We ran r2SCAN+rVV10 on the reaction Si-O + HF → Si-F + H-O of one molecule with one Si-O bond in amorphous SiO2 of ordinary density, built by bond switching (at one 1.63 Å bond picked as typical, with the attacked Si bonded to 4 O, and the leaving O to 2 Si at an angle of 130° to the bond) (remark: this method missed its lab check on reaction energies; the glass is a bond-switching model) and found that its reaction energy relative to the gas-phase molecule and the pristine glass (negative = exothermic) is -0.15 eV.

We ran harmonic transition-state theory on rev-vdW-DF2 on the reaction cyclo[CH2CHCHCHCHCH]* → C6H6* + H* on Si-terminated Mo5Si3(110) (remark: this method missed its lab check on barriers) and found that its log10 of the forward rate coefficient in s⁻¹ at 200 °C is 5.3, its log10 of the forward rate coefficient in s⁻¹ at 300 °C is 6.7, its log10 of the forward rate coefficient in s⁻¹ at 400 °C is 7.7 and its log10 of the site-normalized backward rate constant in s⁻¹ at unit coverages, 300 °C is 4.5.

When one impact of a neutral 25 eV He atom on uncovered W(100) substrate (incident along the normal, on a line that passes 1.19 Å from W at the top and 1.11 Å from W 1.5 Å below the top, slab at 0 K) is calculated with r2SCAN molecular dynamics (remark: not checked against measurements; one trajectory, not a mean), the final count N_broken of broken slab bonds is 0.00.

We ran optB88-vdW//rev-vdW-DF2 on the reaction SiH3CH2CHCH2* → SiH2CH2CHCH2* + H* on Ni/Si-terminated NiSi(111) (remark: the same calculation in rev-vdW-DF2 missed its lab check) and found that its forward activation barrier from the adsorbed reactant is 0.32 eV and its ETS − E(gas-phase reactant) is -1.44 eV.

When LuPdIn (P-62m) (grain-boundary-free, perfectly rough surfaces (p = 0), orientationally averaged) is calculated with RPBE + a Boltzmann size-effect model (remark: not checked against measurements; its bulk resistivity comes from a calculation that missed its lab check), the thin-film resistivity at 295 K and 5 nm thickness is 67.6 micro-ohm cm, the thin-film resistivity at 295 K and 10 nm thickness is 56.8 micro-ohm cm, the thin-film resistivity at 295 K and 20 nm thickness is 51.4 micro-ohm cm and the thin-film resistivity at 295 K and 50 nm thickness is 48.4 micro-ohm cm.

We ran ωB97M-V//r2SCAN+rVV10 on tetrakis(dimethylamido)hafnium adsorbed on a full inhibitor layer of butanethiol (bound by BuSH + OH* → C4H9S* + H2O; 3.0 per nm²), less one molecule per cell, on hydroxylated monoclinic ZrO2(-111) with 4.5 bridging OH nm⁻² (A = 1.33 nm² per cell) (remark: not checked against measurements) and found that its E_ads of the molecule (negative = bound) is -1.80 eV.

We ran DFT-r2SCAN on Mn substituting for Si at the Σ11 (113)[1-10] symmetric tilt grain boundary in fluorite CoSi2 (substituting for Si 1.5 Å from the boundary plane, one solute atom per 0.94 nm²) (remark: not checked against measurements) and found that its segregation energy relative to a substitutional site in bulk CoSi2 (negative = favorable segregation) is -0.69 eV.

We ran DFT-r2SCAN on C at the coincidence interface between Ru(0001) and bcc Ta(110) (solute coverage 1 atom per 0.76 nm², 6:5 coincidence cell, 19.5° rotation, Ta strained 0.2% and -1.8%) (remark: this method missed its lab check; an idealized interface, with no sites tried inside the Ta; the conductor would break within itself first) and found that its change in ideal work of separation per segregant atom, Rice-Wang thermodynamic model, segregant on the Ta fracture surface (negative if embrittling) is -1.14 eV and its solute-induced change in work of separation, with the solute on the Ta side after fracture is -0.24 J m-2.

When a B atom (bonded to 3 Br, and to O of the surface) of intact adsorbed BBr3 on hydroxylated α-Al2O3(0001) (15.3 bridging OH/nm²) (adsorbed at a surface density of 0.73 × 10¹⁴ per cm²) is calculated with PBEsol ΔSCF on r2SCAN+rVV10 geometries (remark: its lab check passed, but had no case like this; a bond of the surface opens), the B 1s BE (vs. E_vac of the adsorbate-free surface, one-point calibration to experiment) is 197.01 eV.

When nitrogen substituting for oxygen (N_O) in rutile SnO2 (charge +2, spin 1/2, about C1 symmetry, nucleus: Sn with 6 O at 2.01 to 2.20 Å, 2.93 Å from the atom with the most spin) is calculated with PBEsol on HSE06 geometries (remark: this charge is never the stable one; the isotropic part lacks core polarization), the isotropic ¹¹⁹Sn hyperfine coupling constant A_iso is -275 MHz and the anisotropic ¹¹⁹Sn hyperfine coupling constant b (A∥ = a + 2b) is -19.9 MHz.

We ran r2SCAN+rVV10 on polar orthorhombic (Pca21) ZrO2 with Y on 6.25% of the cation sites and compensating vacancies on 1.56% of the O sites (clamped to the polar phase's (111) plane at 0% biaxial strain, in its own lowest orientation, one quasi-random Zr30Y2O63 cell) (remark: not checked against measurements) and found that its smallest of the three pseudocubic lattice parameters is 5.078 angstrom, its middle pseudocubic lattice parameter is 5.117 angstrom and its long-axis lattice parameter of the pseudocubic cell is 5.276 angstrom.

We ran r2SCAN on r2SCAN+rVV10 geometries on a vacuum-separated HfO2 (001) slab containing 6 cation planes and constructed from the non-centrosymmetric orthorhombic structure (space group Pca2_1) (P ∥ c, 1×2 supercell of area 52 Å², 2 OH⁻/H⁺ adsorbate pairs on the +/− polar faces, 1 Mg on Hf sites plus 1 V_O, dopants in the first cation layer at the + face) (remark: not checked against measurements; sensitive to the arrangement of H) and found that its change in E_vac(positive polar face) − E_vac(negative polar face) due to doping is -0.24 eV.

When interstitial H inside the layer in free-standing monolayer 1T-ZrS2 is calculated with rev-vdW-DF2 (remark: the same atoms are lower as another defect; such values missed their lab check), the E(+/−) - E_VBM is 0.70 eV, the E_CBM - E(+/−) is 0.44 eV and the (+1/-1) transition level referenced to vacuum is -5.89 eV.

We ran r2SCAN+rVV10 on La on Al's site in In3AlAs4 (P-43m) (an ordered alloy) and found that its shortest La–As bond length, q = 0 is 2.88 angstrom and its off-center distance of the La dopant, charge state 0 is 0.08 angstrom.

We ran PBE0-D3(BJ) on r2SCAN+rVV10 geometries on the reaction Si-O + HF → Si-F + H-O of one molecule with one Si-O bond in methylated silica glass (SiCOH) with three Si atoms for every two methyl groups (simulation cell Si27C18O45H54) (attack at the Si of one SiO3C1 unit, 1.63 Å bond taken as typical, leaving O shared by 2 Si with a bridging angle of 145°) (remark: the glass is a bond-switching model) and found that its calculated band gap Eg at Γ of the pristine host (no molecule present) is 7.91 eV, its calculated Γ-point electronic gap of the cell in the initial state (molecule in place, not yet reacted) is 7.95 eV, its calculated supercell bandgap at the Γ point in the transition state is 7.72 eV and its calculated Γ–Γ gap of the periodic cell in the product configuration is 7.99 eV.

We ran DFT-PBEsol on wurtzite-type GaN with zinc substituted on 25% and zirconium on 25% of the cation sites (zero external stress, random alloy modelled by one Ga24Zn12Zr12N48 SQS) (remark: not checked against measurements) and found that its longitudinal sound velocity v33^D is 6.17 km/s.

When an isolated pair of neutral K and La atoms (lowest electronic state found, head-on collision, by centre-of-mass energy) is calculated with scalar-relativistic Hartree-Fock (remark: not checked against measurements), the minimum internuclear distance at a collision energy of 1000 eV is 0.606 angstrom and the minimum internuclear distance at a collision energy of 3000 eV is 0.417 angstrom.

When gaseous MoCl2(NH2)⁺ (triplet, cation of: amidodichloromolybdenum) is calculated with ωB97X-D3(BJ), the zero-point energy is 0.765 eV, the ω_min (harmonic) is 40 1/cm and the largest harmonic wavenumber is 3560 1/cm.

When the reaction O-H* + Mo(MeCp)(CO)2(NO) → O-Mo(CO)2(NO)* + MeCpH (Mo(MeCp)(CO)2(NO) = dicarbonyl(methylcyclopentadienyl)(nitrosyl)molybdenum) on β-Si3N4(0001) with 6.0 OH/nm² and 6.0 NH/nm² (cell footprint 1.50 nm², gas pressure set to 10 Pa) is calculated with transition-state theory on HSE06-D3(BJ)//r2SCAN+rVV10 (remark: r2SCAN+rVV10 missed its lab check on sticking probabilities; a higher saddle may lie on the way; an unconfirmed saddle; the slab has a lower form), the Arrhenius activation energy of the surface reaction starting from the adsorbed state at 250 °C is 1.46 eV, the log10 of the first-order rate constant for reaction of the adsorbed species, in s⁻¹, at 250 °C is -2.0 and the log10 of the reactive sticking probability at 250 °C is -13.0.

When the reaction W(N(CH3)2)2* → W(N(CH3)2)* + N(CH3)2* on Si-terminated tetragonal WSi2(112) is calculated with r2SCAN+rVV10//rev-vdW-DF2 (remark: this method puts whole depositions too far uphill), the energy change of the surface reaction, each species adsorbed on its own is 0.01 eV.

When C on Hf's site in monoclinic HfO2 (P21/c) (neutral, C relaxed off the site, like an interstitial beside a vacancy) is calculated with DFT-HSE06, the shortest C–Hf distance among the neighbors of C and of its initial site is 2.56 angstrom, the k_stretch(C–Hf) for the Hf closest to C among those adjacent to it or to its initial site is 8.4 eV/Å², the carbon–oxygen separation for the 5th closest O in the combined coordination environment of C and its unrelaxed site is 3.10 angstrom, the C–O stretching force constant for the 5th nearest O among the neighbors of C and of its initial site is -1.0 eV/Å², the carbon–oxygen separation for the 6th closest O in the combined coordination environment of C and its unrelaxed site is 3.25 angstrom and the C–O stretching force constant for the 6th nearest O among the neighbors of C and of its initial site is -1.0 eV/Å².

When CH3C(CH2)CH3/Mo(321) is calculated with RPBE//rev-vdW-DF2 (remark: the same calculation in rev-vdW-DF2 missed its lab check), the chemisorption or physisorption energy (negative if bound) is -0.79 eV and the energy of formation from CH4(g) and H2(g) is 2.88 eV.

When AlMe3 adsorbed on a free monolayer of WS2 (coverage 0.72 per nm², intact) is calculated with rev-vdW-DF2//r2SCAN+rVV10 (remark: not checked against measurements; counts from the monomer, though the vapour can be largely dimers), the E_slab+ads − E_slab − E_ads,free is -0.50 eV.

When Sb on B's site in zinc-blende BP (F-43m) (charge +1, 1 unpaired electron, no free-carrier scattering, 1e20 defects/cm³) is calculated with PBEsol (partly with r2SCAN force constants) + T-matrix and Boltzmann transport (remark: the same calculation in r2SCAN missed its lab check on dopants that give free carriers; leaves out scattering by the defect's spin or reorientation; from a small supercell, whose images affect the defect strongly), the average inverse relaxation time for phonon-defect scattering at 1.5 THz (force-constant change ΔK only) is 0.15 ns⁻¹, the average inverse relaxation time for phonon-defect scattering at 2 THz (force-constant change ΔK only) is 0.53 ns⁻¹, the average inverse relaxation time for phonon-defect scattering at 3 THz (force-constant change ΔK only) is 3.8 ns⁻¹, the average inverse relaxation time for phonon-defect scattering at 4 THz (force-constant change ΔK only) is 50 ns⁻¹, the average inverse relaxation time for phonon-defect scattering at 6 THz (force-constant change ΔK only) is 80 ns⁻¹ and the average inverse relaxation time for phonon-defect scattering at 8 THz (force-constant change ΔK only) is 110 ns⁻¹.